Calculated properties

triclinic C₃Se₈ [P1̄], at 0.5 GPa; MACE-MPA-0+D3(BJ) (machine-learned potential); volume 23.2 Å³/atom
Hf3NbCN3 [Amm2]; DFT (r2SCAN) (remark: doubtful: two programs disagree under PBEsol); Poisson's ratio (Hill average) 0.238; longitudinal speed of sound in a polycrystal 6.464 km/s
tetragonal Ti₂Mn₂Ni₂GaAl [P4̄m2]; DFT (r2SCAN); formation energy -0.36 eV/atom
monoclinic Sc₆Bi₂SbTe₃ [C2/m]; N12; density of states within about 0.4 eV of the Fermi level 0.604 states/eV per atom